La4AgGaO (space group Cmcm) / r2SCAN / plasma frequency 1.09 eV / root-mean-square Fermi velocity 2.19 ×10⁵ m/s / bulk resistivity × electron mean free path 100 ×10⁻¹⁶ Ω m² / lowest Drude plasma frequency 0.97 eV / maximum Drude plasma frequency 1.23 eV / ρ_0λ along the best axis 86.1 ×10⁻¹⁶ Ω m²
Sc₄Ir₃ (space group #166) / r2SCAN / volume per atom 19 Å³ per atom
La₂Cu₃Zn₅ (space group #115) / r2SCAN / worst-axis ρ_0λ 23.9 ×10⁻¹⁶ Ω m²
Pb2Cu7(AsO4)6 (space group P-1) / r²SCAN+U / computed minimum vertical gap between the valence and conduction bands 2.00 eV / computed band gap including spin-orbit coupling 1.92 eV
Sr6BiFe(BO3)6 (space group R-3) / r²SCAN+U / Curie–Weiss temperature -0.50 K
B₆C (space group #166) / r2SCAN / avg. Bader charge (B) 0.30 e / avg. Bader charge (C) -1.79 e
Rh₂ZnSn (space group #225) / r2SCAN / Sn 5p electron count per atom (filled states) 2.8 / band center ε_5p − E_F of occupied Sn states -4.81 eV
Mg₄NiO₅ (space group #12) / r²SCAN+U / effective valence band density of states (300 K) 1.2e+20 cm⁻³ / E(VB) − E(VB−1) in the spin channel of the valence-band maximum 0.00 eV / energy separation between the spin-up and spin-down valence-band maxima 0.50 eV
Ca₃AuO (space group #221) / r2SCAN / avg. Bader charge (Ca) 1.36 e / avg. Bader charge (Au) -2.51 e / avg. Bader charge (O) -1.56 e
defect chalcopyrite ZnGa₂S₄ (space group #82) / r2SCAN / hole effective mass in the ab plane 1.0 m_0 / hole effective mass along the c axis 1.0 m_0
BaLaZn4 (space group P6/mmm) / r2SCAN / worst-axis ρ_0λ 41.1 ×10⁻¹⁶ Ω m²
Fe₃Co₂Pt₃ (space group #71) / r2SCAN / shortest Fe–Co distance 2.50 Å / shortest Co–Pt distance 2.58 Å / shortest Fe–Pt distance 2.65 Å